First-principles data

| compound | system | functional | remark | result |
|---|---|---|---|---|
| p(2×2) asymmetric-dimer reconstruction of clean Si(100) | Ge atom (in Cl2Ge; bonded to 2 Cl, and to Si of the surface) of reacted GeCl4 (split into Cl2Ge (on Si) and 2 × Cl (on Si)), adsorbed at an areal density of 0.85/nm² | r2SCAN on r2SCAN+rVV10 geometries | other products may be lower | Bader charge on Ge in the ground state 0.66 e |
| rutile TiO2 with 2 Al for Ti and 2 interstitial H in 8 formula units | lowest arrangement found, stress-free, space group P1, the ideal rutile cell's axes a ≤ b, single domain at 0 K and fixed strain | LDA | the same calculation in r2SCAN+rVV10 missed its lab check; undoped rutile TiO2 comes out much too soft | smallest eigenvalue of the static dielectric tensor 42.5; second-largest eigenvalue of the total (electronic + ionic) dielectric tensor 53.8; largest eigenvalue of the static dielectric tensor 76.1 |